Calculated properties

a-(Al₂O₃)₀.₄₄₄(HfO₂)₀.₄₉₆(Ta₂O₅)₀.₀₆ by r2SCAN with HSE06's shift (remark: a learned potential made the glass) -> theoretical optical band gap (Tauc) 5.37 eV, refractive index at 633 nm 1.874
a-(HfO₂)₀.₈₇₂(Al₂O₃)₀.₀₆₄(BaO)₀.₀₆₄ by r2SCAN with HSE06's shift (remark: a learned potential made the glass) -> theoretical optical band gap (Tauc) 5.52 eV, refractive index at 633 nm 2.041